crystal; symmetry; case; theory; remark; result
GaN (gallium nitride); -; nearest-neighbor F_i–P_N pair, overall spin moment 0 μB when the defect charge is +3, 1 μB when it is +2, metastable arrangement when it is +3; HISS; "it has rearranged away from the named sites; one charge is never the lowest (negative U); such values missed their lab check"; "Franck–Condon relaxation energy in charge state +3 after a vertical transition from charge state +2 0.62 eV; Huang-Rhys parameter for charge state +3, from the relaxed geometry of charge state +2 16; accepting-mode phonon energy ħΩ for charge state +3, along the +3/+2 configuration coordinate 32 meV; Franck–Condon relaxation energy in charge state +2 after a vertical transition from charge state +3 0.69 eV; Huang-Rhys parameter for charge state +2, from the relaxed geometry of charge state +3 18; accepting-mode phonon energy ħΩ for charge state +2, along the +3/+2 configuration coordinate 34 meV"
cubic BAs; F-43m; interstitial H, net spin 0 μB at charge +1 and 1 μB at charge 0; HSE06; such values missed their lab check; "Franck–Condon relaxation energy in charge state +1 after a vertical transition from charge state 0 0.21 eV; Huang-Rhys parameter for charge state +1, from the relaxed geometry of charge state 0 7.8; accepting-mode phonon energy ħΩ for charge state +1, along the +1/0 configuration coordinate 27 meV; Franck–Condon relaxation energy in charge state 0 after a vertical transition from charge state +1 0.32 eV; Huang-Rhys parameter for charge state 0, from the relaxed geometry of charge state +1 10; accepting-mode phonon energy ħΩ for charge state 0, along the +1/0 configuration coordinate 31 meV"
rhombohedral perovskite lanthanum aluminate; -; Ca_La, spin-polarized, total moment 1 μB at charge state 0 and 0 μB at charge state -1; HISS; "from an extrapolated curve; such values missed their lab check"; "Franck–Condon relaxation energy in charge state 0 after a vertical transition from charge state -1 1.01 eV; Huang-Rhys parameter for charge state 0, from the relaxed geometry of charge state -1 27"
ordered Hf0.5Zr0.5O2; Pc; Sr_Hf, spin-polarized, total moment 1 μB at charge state -1 and 0 μB at charge state -2; HSE06; "one charge is never the lowest (negative U); from an extrapolated curve; such values missed their lab check"; "Franck–Condon relaxation energy in charge state -1 after a vertical transition from charge state -2 1.24 eV; Huang-Rhys parameter for charge state -1, from the relaxed geometry of charge state -2 34"
wurtzite AlN; P63mc; Au on Al's site, net spin 1 μB at charge -1 and 0 μB at charge -2; DD-r2SCAN; such values missed their lab check; "Franck–Condon relaxation energy in charge state -1 after a vertical transition from charge state -2 0.69 eV; Huang-Rhys parameter for charge state -1, from the relaxed geometry of charge state -2 23; accepting-mode phonon energy ħΩ for charge state -1, along the -1/-2 configuration coordinate 23 meV; Franck–Condon relaxation energy in charge state -2 after a vertical transition from charge state -1 0.75 eV; Huang-Rhys parameter for charge state -2, from the relaxed geometry of charge state -1 27; accepting-mode phonon energy ħΩ for charge state -2, along the -1/-2 configuration coordinate 22 meV"
MgO (magnesium oxide); -; Va_O, spin-polarized, total moment 1 μB at charge state +1 and 0 μB at charge state 0; DD-r2SCAN; such values missed their lab check; "Franck–Condon relaxation energy in charge state +1 after a vertical transition from charge state 0 1.27 eV; Huang-Rhys parameter for charge state +1, from the relaxed geometry of charge state 0 18; accepting-mode phonon energy ħΩ for charge state +1, along the +1/0 configuration coordinate 64 meV; Franck–Condon relaxation energy in charge state 0 after a vertical transition from charge state +1 1.26 eV; Huang-Rhys parameter for charge state 0, from the relaxed geometry of charge state +1 18; accepting-mode phonon energy ħΩ for charge state 0, along the +1/0 configuration coordinate 64 meV"
cubic diamond (carbon); -; Cl_C, spin-polarized, total moment 2 μB at charge state -1 and 1 μB at charge state -2; r2SCAN; "one charge would lose its carrier to a band; such values missed their lab check"; "Franck–Condon relaxation energy in charge state -1 after a vertical transition from charge state -2 0.15 eV; Huang-Rhys parameter for charge state -1, from the relaxed geometry of charge state -2 2.0; accepting-mode phonon energy ħΩ for charge state -1, along the -1/-2 configuration coordinate 74 meV; Franck–Condon relaxation energy in charge state -2 after a vertical transition from charge state -1 0.12 eV; Huang-Rhys parameter for charge state -2, from the relaxed geometry of charge state -1 1.7; accepting-mode phonon energy ħΩ for charge state -2, along the -1/-2 configuration coordinate 74 meV"
low quartz (silica); -; nearest-neighbor H_i–Va_Si pair, spin-polarized, total moment 2 μB at charge state +1 and 1 μB at charge state 0; HSE06; "from an extrapolated curve; such values missed their lab check"; Franck–Condon relaxation energy in charge state +1 after a vertical transition from charge state 0 2.58 eV
InGaZnO4 (IGZO); P2/m; nearest-neighbor Si_Ga–N_O pair, cation-ordered structure, O site coordinated by 2 Ga + 2 Zn (mean distance 2.03 Å), total magnetic moment 1 μB for q = +1 and 0 μB for q = 0; r2SCAN; such values missed their lab check; "Franck–Condon relaxation energy in charge state +1 after a vertical transition from charge state 0 0.80 eV; Huang-Rhys parameter for charge state +1, from the relaxed geometry of charge state 0 30; accepting-mode phonon energy ħΩ for charge state +1, along the +1/0 configuration coordinate 20 meV; Franck–Condon relaxation energy in charge state 0 after a vertical transition from charge state +1 1.08 eV; Huang-Rhys parameter for charge state 0, from the relaxed geometry of charge state +1 41; accepting-mode phonon energy ħΩ for charge state 0, along the +1/0 configuration coordinate 22 meV"
Ge (germanium); -; nearest-neighbor C_Ge–Bi_Ge pair, spin-polarized, total moment 1 μB at charge state 0 and 0 μB at charge state -1; DD-r2SCAN; such values missed their lab check; "Franck–Condon relaxation energy in charge state 0 after a vertical transition from charge state -1 0.13 eV; Huang-Rhys parameter for charge state 0, from the relaxed geometry of charge state -1 7.0; accepting-mode phonon energy ħΩ for charge state 0, along the 0/-1 configuration coordinate 18 meV; accepting-mode phonon energy ħΩ for charge state -1, along the 0/-1 configuration coordinate 16 meV; PL band width W(0 K) for hole capture by the -1 state 0.12 eV"
Si (silicon); -; nearest-neighbor Te_Si–Ge_Si pair, spin-polarized, total moment 1 μB at charge state +1 and 0 μB at charge state 0; r2SCAN; "depends on the cell's size; such values missed their lab check"; "Franck–Condon relaxation energy in charge state +1 after a vertical transition from charge state 0 0.01 eV; Huang-Rhys parameter for charge state +1, from the relaxed geometry of charge state 0 0.43; accepting-mode phonon energy ħΩ for charge state +1, along the +1/0 configuration coordinate 28 meV; Franck–Condon relaxation energy in charge state 0 after a vertical transition from charge state +1 0.01 eV; Huang-Rhys parameter for charge state 0, from the relaxed geometry of charge state +1 0.41; accepting-mode phonon energy ħΩ for charge state 0, along the +1/0 configuration coordinate 27 meV"
alpha-alumina; -; W_i, spin-polarized, total moment 0 μB at charge state 0 and 1 μB at charge state -1; HISS; "a lower electronic state was found; one charge is never the lowest (negative U); from an extrapolated curve; such values missed their lab check"; Franck–Condon relaxation energy in charge state -1 after a vertical transition from charge state 0 3.11 eV